Computed values

1. Ca3Ga2O6 [I4/mmm], uniaxial [100] strain of -1%: TASK median of the energy distribution of optical transitions 10.69 eV
2. GaSbSe2Te [Cm]: LDA (remark: doubtful: it includes the strain energy of another functional's geometry) formation energy per atom -0.24 eV per atom
3. Al3In4P6Sb [R3m]: vdW-DF2 (remark: without LO-TO splitting) highest phonon wavenumber at q = 0 (without LO–TO splitting) 410 1/cm
4. CdLi2MgP2 [P-4m2]: PBEsol formation energy per atom -0.62 eV per atom
5. AlSnTa4 [I422], in the unit cell of Ta4AlGe: r²SCAN+SOC electronic density of states near the Fermi level (within about 0.2 eV) 0.595 states/eV per atom
6. Ga5Al3Te3Se5 [P3m1], at 2 GPa: HSE06+D3 a 3.828 Å, lattice parameter c 32.08 Å, density 4.924 g/cm³, average nearest-neighbor distance ⟨dNN⟩ 2.480 Å, shortest Te–neighbor distance in the first coordination shell 2.591 Å, longest Te bond length in the first coordination shell 2.593 Å
7. Ge2MnPdSr [I-4m2]: LDA electronic density of states near the Fermi level (within about 0.2 eV) 0.779 states/eV per atom, spin polarisation in the vicinity of the Fermi level -3.28 %, maximum spin magnetic moment on a single atom 2.403 Bohr magnetons, magneto-crystalline anisotropy energy per atom (positive values indicate an easy axis) 0.073 meV/atom, uniaxial magnetocrystalline anisotropy constant Ku (positive for easy axis) 0.645 MJ/m³, orbital moment of the most magnetic element 0.008 Bohr magnetons
8. MoNb2Ru [P4/mmm]: LDA (remark: doubtful) mean magnitude of the group velocity on the Fermi surface 3.612 10⁵ m/s